Computed values

* N4Ti4V in #87: PET-OMat-S (machine-learned potential) GH 141.4 GPa, Hill-averaged Young's modulus 353.6 GPa, C11 426.7 GPa, C12 157.2 GPa, C13 123.2 GPa, C33 459.2 GPa
* Mg2Pu in #227: DFT-r2SCAN (remark: doubtful) GH 12.44 GPa, Hill-averaged Young's modulus 33.47 GPa, C11 65.11 GPa, C12 21.33 GPa, C44 8.37 GPa, Poisson's ratio (Hill) 0.345
* CdZn7S7Se in P3m1: Stillinger-Weber (force field) GH 27.54 GPa, Hill-averaged Young's modulus 74.21 GPa, C11 119.8 GPa, C12 61.18 GPa, C13 60.50 GPa, C33 125.4 GPa
* ordered HfRuSi0.5Ge1.5 in #38: PET-OMat-S (machine-learned potential) GH 54.74 GPa, Hill-averaged Young's modulus 146.8 GPa, Poisson's ratio (Hill) 0.341, polycrystalline longitudinal elastic wave velocity vl 4.697 km/s, S-wave velocity of the polycrystalline material 2.310 km/s, elastic Debye temperature θD 304.6 K
* Ca3InNSb2 in Immm: MACE-MPA-0 (machine-learned potential) GH 20.68 GPa, Hill-averaged Young's modulus 54.01 GPa, Poisson's ratio (Hill) 0.306, polycrystalline longitudinal elastic wave velocity vl 3.984 km/s, S-wave velocity of the polycrystalline material 2.107 km/s, elastic Debye temperature θD 239.5 K
* Ga2Ge3Lu3Ni in #189: PET-OMat-S (machine-learned potential) GH 46.58 GPa, Hill-averaged Young's modulus 116.2 GPa, C11 129.9 GPa, C12 40.37 GPa, C13 50.01 GPa, C33 151.2 GPa
* In2N2OSZn2 in #6: SevenNet-l3i5 (machine-learned potential) GH 32.84 GPa, Hill-averaged Young's modulus 88.51 GPa, Poisson's ratio (Hill) 0.347, polycrystalline longitudinal elastic wave velocity vl 5.021 km/s, S-wave velocity of the polycrystalline material 2.427 km/s, elastic Debye temperature θD 320.7 K
* MoRu4V5 in #123: MACE-MPA-0 (machine-learned potential) GH 77.82 GPa, Hill-averaged Young's modulus 210.5 GPa, C11 318.3 GPa, C12 210.7 GPa, C13 187.4 GPa, C33 328.5 GPa
* CoMn6Ni3 in #99: SevenNet-l3i5 (machine-learned potential) GH 91.44 GPa, Hill-averaged Young's modulus 231.6 GPa, C11 268.8 GPa, C12 43.69 GPa, C13 155.5 GPa, C33 318.1 GPa
* AgPb2PdPt4 in #139: PET-OMAD-S (machine-learned potential) GH 43.24 GPa, Hill-averaged Young's modulus 119.1 GPa, Poisson's ratio (Hill) 0.377, polycrystalline longitudinal elastic wave velocity vl 3.570 km/s, S-wave velocity of the polycrystalline material 1.587 km/s, elastic Debye temperature θD 207.2 K
* Nb4O5 in #87: MACE-MPA-0 (machine-learned potential) GH 31.03 GPa, Hill-averaged Young's modulus 88.39 GPa, C11 269.1 GPa, C12 185.9 GPa, C13 125.2 GPa, C33 338.9 GPa
* Ru5Ta2 in #166: PET-OMAD-S (machine-learned potential) GH 64.54 GPa, Hill-averaged Young's modulus 179.4 GPa, C11 432.8 GPa, C12 194.6 GPa, C13 176.3 GPa, C33 494.6 GPa
* CdCsMg3P3 in #25: MACE-MPA-0 (machine-learned potential) GH 18.39 GPa, Hill-averaged Young's modulus 45.22 GPa, Poisson's ratio (Hill) 0.229, polycrystalline longitudinal elastic wave velocity vl 3.967 km/s, S-wave velocity of the polycrystalline material 2.351 km/s, elastic Debye temperature θD 262.9 K
* CV3 in #62: PET-OMat-S (machine-learned potential) GH 49.11 GPa, Hill-averaged Young's modulus 135.9 GPa, Poisson's ratio (Hill) 0.384, polycrystalline longitudinal elastic wave velocity vl 6.469 km/s, S-wave velocity of the polycrystalline material 2.810 km/s, elastic Debye temperature θD 424.8 K
* GaAl4B3As8 in Cm: SevenNet-0 (machine-learned potential) GH 31.32 GPa, Hill-averaged Young's modulus 82.62 GPa, Poisson's ratio (Hill) 0.319, Vickers hardness predicted by an empirical model 4.730 GPa, polycrystalline longitudinal elastic wave velocity vl 5.258 km/s, S-wave velocity of the polycrystalline material 2.712 km/s
* LaH2I in R-3m: PET-OMAD-S+D3(BJ) (machine-learned potential) GH 24.04 GPa, Hill-averaged Young's modulus 61.61 GPa, C11 122.9 GPa, C12 56.52 GPa, C13 15.03 GPa, C33 55.40 GPa
* HfPtRhZn in #119: PET-OMat-S (machine-learned potential) GH 67.10 GPa, Hill-averaged Young's modulus 179.4 GPa, C11 229.8 GPa, C12 158.2 GPa, C13 155.2 GPa, C33 251.5 GPa
* IrLiSe2 in #164, at 4 GPa: vdW-DF-cx GH 47.22 GPa, Hill-averaged Young's modulus 121.0 GPa, C11 179.3 GPa, C12 80.18 GPa, C13 60.95 GPa
* AlMg2 in #63: DFT-PBEsol GH 15.76 GPa, Hill-averaged Young's modulus 42.62 GPa, structural energy difference relative to the C2/c form 1.30 meV atom⁻¹, Poisson's ratio (Hill) 0.352, polycrystalline longitudinal elastic wave velocity vl 5.764 km/s, S-wave velocity of the polycrystalline material 2.751 km/s
* Bi2MgO6 in #113: DFT-PBEsol GH 52.25 GPa, Hill-averaged Young's modulus 137.4 GPa, C11 151.3 GPa, C12 112.0 GPa, C13 88.93 GPa, C33 239.7 GPa
* BrLaSe in #62: MACE-MPA-0 (machine-learned potential) GH 12.86 GPa, Hill-averaged Young's modulus 34.78 GPa, Poisson's ratio (Hill) 0.352, polycrystalline longitudinal elastic wave velocity vl 3.086 km/s, S-wave velocity of the polycrystalline material 1.475 km/s, elastic Debye temperature θD 162.9 K
* Ca2OPo in #129: DFT-PBEsol GH 24.32 GPa, Hill-averaged Young's modulus 63.20 GPa, C11 87.91 GPa, C12 70.28 GPa, C13 17.51 GPa
* Co3Cu in #59: EAM (force field) GH 65.19 GPa, Hill-averaged Young's modulus 173.6 GPa, maximum phonon frequency at Γ (simulation cell) 310.2 cm-1, Poisson's ratio (Hill) 0.332, polycrystalline longitudinal elastic wave velocity vl 5.411 km/s, S-wave velocity of the polycrystalline material 2.715 km/s
* Ru4Pt2NiAl7 in C2/m: PET-OMat-S (machine-learned potential) GH 107.3 GPa, Hill-averaged Young's modulus 271.1 GPa, Poisson's ratio (Hill) 0.263, polycrystalline longitudinal elastic wave velocity vl 6.035 km/s, S-wave velocity of the polycrystalline material 3.422 km/s, elastic Debye temperature θD 475.9 K